(Mg, Ti)-codoped w-GaN with Mg on 16.7% and Ti on 16.7% of cation sites, (0001) film, biaxial strain ε = -2%, one Ga32Mg8Ti8N48 quasirandom cell, lowest-lying unconstrained +P to −P path found, 48 f.u.; LDA (remark: not checked against measurements); switching barrier 103.1 meV per formula unit
polar orthorhombic (Pca21) ZrO2, +2% biaxially strained (011) film, homogeneous polarization reversal, O ions traversing the metal planes, Pbcm path; HSE06 on r2SCAN+rVV10 geometries (remark: not checked against measurements); switching barrier 166.3 meV per formula unit
polar orthorhombic Hf0.5Zr0.5O2 (space group Pca2_1) with 3.12% of the cations replaced by Ba and 6.25% by Ta, zero stress, one Zr15Hf14Ta2BaO64 SQS supercell, coherent switching, oxygen moving across the cation planes, Pbcm pathway; r2SCAN+rVV10 (remark: not checked against measurements); switching barrier 130.5 meV per formula unit; energy of the reversed state relative to the start, with the dopants left in place -1.3 meV per formula unit; spontaneous polarization (half the charge switched along c) 66.5 μC/cm²
polar o-Hf0.5Zr0.5O2 with 6.25% of the cations replaced by Sr and 3.12% of the O sites left vacant as compensation, ε = 0% (biaxial), (111) film, Hf15Zr15Sr2O62 SQS supercell, uniform P reversal, oxygen moving across the cation planes via a Pbcm structure; GGA-PBEsol (remark: not checked against measurements); switching barrier 133.1 meV per formula unit; energy of the reversed state relative to the start, with the dopants left in place 0.6 meV per formula unit; spontaneous polarization (half the charge switched along c) 62.6 μC/cm²
wurtzite ZnS with Cd on 33.3% of the cation sites, stress-free, one quasi-random Zn32Cd16S48 cell, lowest unconstrained path found for polarization reversal in 48 formula units; GGA-PBEsol (remark: not checked against measurements); switching barrier 73.7 meV per formula unit
wz-ZnS with a cation-site Cd concentration of 50%, σ = 0, Zn24Cd24S48 SQS (one configuration), homogeneous P reversal, wurtzite → h-BN-like → inverted wurtzite; r2SCAN+rVV10 (remark: not checked against measurements); switching barrier 254.9 meV per formula unit; energy of the reversed state relative to the start, with the dopants left in place 0.3 meV per formula unit; spontaneous polarization (half the charge switched along c) 58.2 μC/cm²
polar o-ZrO2 with 6.25% of the cations replaced by Ga and 1.56% of the O sites left vacant as compensation, (001) film, biaxial strain ε = 0%, one Zr30Ga2O63 quasirandom cell, lowest-lying unconstrained +P to −P path found, 32 f.u.; LDA (remark: not checked against measurements); switching barrier 24.4 meV per formula unit
polar orthorhombic (Pca21) Hf0.25Zr0.75O2 with Ca on 3.12% of the cation sites and compensating vacancies on 1.56% of the O sites, stress-free, one quasi-random Zr24Hf7CaO63 cell, uniform polarization reversal with oxygen crossing the cation planes, through Pbcm; LDA (remark: not checked against measurements); switching barrier 139.8 meV per formula unit; energy of the reversed state relative to the start, with the dopants left in place 0.1 meV per formula unit; spontaneous polarization (half the charge switched along c) 65.5 μC/cm²
polar orthorhombic HfO2 (space group Pca2_1) with 12.5% of the cations replaced by Y and 6.25% by W, σ = 0, Hf26Y4W2O64 SQS (one configuration), homogeneous P reversal through P4_2/nmc; r2SCAN+rVV10 (remark: not checked against measurements; probably an upper bound); switching barrier 38.2 meV per formula unit
AlN (wurtzite), Si content 6.25% of cation sites, compensating cation vacancies 2.08% of cation sites, (0001)-oriented film at +2% epitaxial strain, biaxial, one Al44Si3N48 special quasirandom structure, uniform switching through the hexagonal layered (h-BN-type) phase; GGA-PBEsol (remark: not checked against measurements); switching barrier 237.5 meV per formula unit; energy of the reversed state relative to the start, with the dopants left in place -0.3 meV per formula unit; spontaneous polarization (half the charge switched along c) 125.8 μC/cm²
wurtzite ZnO with Na on 16.7% of the cation sites and B on 16.7% of the cation sites, stress-free, one quasi-random Zn32Na8B8O48 cell, lowest unconstrained path found for polarization reversal in 48 formula units; HSE06 on r2SCAN+rVV10 geometries (remark: not checked against measurements); switching barrier 54.8 meV per formula unit
polar o-Hf0.5Zr0.5O2 with 6.25% of the cations replaced by Mg and 3.12% of the O sites left vacant as compensation, film orientation (111), biaxial strain +2%, one Hf15Zr15Mg2O62 SQS, switching path: uniform, via tetragonal; LDA (remark: not checked against measurements; the tetragonal structure is distorted); switching barrier 17.8 meV per formula unit; energy of the reversed state relative to the start, with the dopants left in place -2.0 meV per formula unit; spontaneous polarization (half the charge switched along c) 43.5 μC/cm²
(Ca, Si)-codoped w-AlN with Ca on 16.7% and Si on 16.7% of cation sites, (0001)-oriented film at -1% epitaxial strain, biaxial, one Al32Ca8Si8N48 special quasirandom structure, uniform switching through the hexagonal layered (h-BN-type) phase; r²SCAN (remark: not checked against measurements); switching barrier 532.7 meV per formula unit; energy of the reversed state relative to the start, with the dopants left in place -9.0 meV per formula unit; spontaneous polarization (half the charge switched along c) 131.5 μC/cm²
defective WZ Al0.75Sc0.25N ([V_cation] = 2.08% of cation sites, [V_N] = 2.08% of N sites, mutually compensating), no applied stress, one quasirandom Al35Sc12N47 supercell, lowest-energy route found for polarity inversion of 48 f.u., path unconstrained; LDA (remark: not checked against measurements); switching barrier 53.6 meV per formula unit
polar orthorhombic (Pca21) Hf0.5Zr0.5O2 with Gd on 12.5% of the cation sites and F on 6.25% of the anion sites, stress-free, one quasi-random Hf14Zr14Gd4O60F4 cell, lowest unconstrained path found for polarization reversal in 32 formula units; LDA (remark: not checked against measurements; may be too low); switching barrier 39.9 meV per formula unit
polar orthorhombic (Pca21) ZrO2 with N on 1.56% of the anion sites and H on 1.56% of the anion sites, stress-free, Zr32O62NH cell, uniform polarization reversal with the polar and spacer layers swapping roles; LDA (remark: not checked against measurements); switching barrier 46.9 meV per formula unit; energy of the reversed state relative to the start, with the dopants left in place 18.6 meV per formula unit; spontaneous polarization (half the charge switched along c) 56.1 μC/cm²
polar orthorhombic (Pca21) Hf0.5Zr0.5O2 with La on 3.12% of the cation sites and H on 1.56% of the anion sites, stress-free, one quasi-random Zr16Hf15LaO63H cell, uniform polarization reversal through the tetragonal structure; r²SCAN (remark: not checked against measurements); switching barrier 61.4 meV per formula unit; energy of the reversed state relative to the start, with the dopants left in place 13.4 meV per formula unit; spontaneous polarization (half the charge switched along c) 49.3 μC/cm²
wz-ZnO with a cation-site Ca concentration of 41.7%, σ = 0, Zn28Ca20O48 SQS (one configuration), homogeneous P reversal, wurtzite → h-BN-like → inverted wurtzite; HSE06 on r2SCAN+rVV10 geometries (remark: not checked against measurements); switching barrier 40.2 meV per formula unit
(Mg, Si)-codoped w-GaN with Mg on 16.7% and Si on 16.7% of cation sites, (0001)-oriented film at +2% epitaxial strain, biaxial, one Ga32Mg8Si8N48 special quasirandom structure, uniform switching through the hexagonal layered (h-BN-type) phase; GGA-PBEsol (remark: not checked against measurements); switching barrier 405.1 meV per formula unit; energy of the reversed state relative to the start, with the dopants left in place 2.9 meV per formula unit; spontaneous polarization (half the charge switched along c) 126.2 μC/cm²
polar orthorhombic HfO2 (space group Pca2_1) with 3.12% of the cations replaced by Mg and 3.12% by W, no applied stress, Hf30MgWO64 quasirandom supercell (one configuration), homogeneous reversal via polar-spacer layer interchange; r²SCAN (remark: not checked against measurements); switching barrier 43.0 meV per formula unit; energy of the reversed state relative to the start, with the dopants left in place -1.3 meV per formula unit; spontaneous polarization (half the charge switched along c) 51.0 μC/cm²
wurtzite AlN with Y on 25% of the cation sites, with the dopants confined to every second basal plane, stress-free, Al36Y12N48 cell, uniform polarization reversal through the layered hexagonal structure; r2SCAN+rVV10 (remark: not checked against measurements); switching barrier 202.2 meV per formula unit; energy of the reversed state relative to the start, with the dopants left in place -0.1 meV per formula unit
polar orthorhombic ZrO2 (space group Pca2_1) with 3.12% of the cations replaced by Mg and 6.25% by Ta, no applied stress, Zr29Ta2MgO64 quasirandom supercell (one configuration), homogeneous reversal via polar-spacer layer interchange; HSE06 on r2SCAN+rVV10 geometries (remark: not checked against measurements; the band's highest image may be no saddle; may be too low, as this method's own top may lie elsewhere; another path to the same state is lower); switching barrier 34.0 meV per formula unit
polar o-HfO2 with 6.25% of the cations replaced by Y and 1.56% of the O sites left vacant as compensation, -3% biaxially strained (111) film, disorder represented by a single Hf30Y2O63 SQS, concerted polarization flip, polar and spacer layers exchanging roles; GGA-PBEsol (remark: not checked against measurements); switching barrier 44.9 meV per formula unit; energy of the reversed state relative to the start, with the dopants left in place 19.6 meV per formula unit; spontaneous polarization (half the charge switched along c) 54.6 μC/cm²
polar o-HfO2 with 6.25% of the cations replaced by La and 1.56% of the O sites left vacant as compensation, film orientation (001), biaxial strain -1%, one Hf30La2O63 SQS, switching path: uniform, via tetragonal; HSE06 on r2SCAN+rVV10 geometries (remark: not checked against measurements; the tetragonal structure is distorted); switching barrier 68.5 meV per formula unit